Simulation summary

Q: What does r2SCAN give for an In atom (bonded to 5 O; 3.64 Å from the defect) at an O vacancy (charge 0; the missing O was bonded to 4 In; nearest metals In at 1.8 Å, In at 2.0 Å, In at 2.4 Å, In at 2.7 Å and In at 3.6 Å) in amorphous In-Ga-Zn-O (In:Ga:Zn = 4:1:1) (remark: such values missed their lab check, which had only other elements; a learned potential made the glass; it may ionize in a larger cell)?
A: The C_Q (e²qQ/h) of ¹¹⁵In is 194 MHz and the EFG asymmetry parameter η is 0.35.

Task: estimate the r2SCAN result for an In atom (bonded to 6 O; 3.72 Å from the defect) at interstitial H (charge -1; as H on metal; nearest metals In at 1.7 Å, In at 1.8 Å, In at 2.7 Å, Zn at 3.4 Å and Zn at 3.6 Å) in non-crystalline In-Zn oxide of metal composition In:Zn = 5:1 (remark: such values missed their lab check, which had only other elements; a learned potential made the glass; usually not the lowest form at this charge).
Answer: C_Q (e²qQ/h) of ¹¹⁵In -172 MHz and EFG asymmetry parameter η 0.75

Task: estimate the HSE06 on r2SCAN geometries result for an In atom (bonded to 5 O and 1 H; to 5 O without the defect; 2.04 Å from the defect) at interstitial H (charge -1; as H on metal; nearest metals Zn at 1.7 Å, In at 2.0 Å, Zn at 2.5 Å, In at 3.1 Å and In at 3.3 Å) in non-crystalline In-Zn oxide of metal composition In:Zn = 2:1 (remark: such values missed their lab check, which had only other elements; a learned potential made the glass; usually not the lowest form at this charge; includes a lasting rearrangement of the glass).
Answer: C_Q (e²qQ/h) of ¹¹⁵In 153 MHz

Task: estimate the r2SCAN result for an In atom (bonded to 6 O; 3.03 Å from the defect) at interstitial H (charge +1; as a hydroxyl; nearest metals In at 2.5 Å, Zn at 2.5 Å, Zn at 2.8 Å, In at 2.9 Å and In at 3.0 Å) in amorphous In-Ga-Zn-O (In:Ga:Zn = 3:2:1) (remark: such values missed their lab check, which had only other elements; a learned potential made the glass).
Answer: C_Q (e²qQ/h) of ¹¹⁵In 209 MHz and EFG asymmetry parameter η 0.47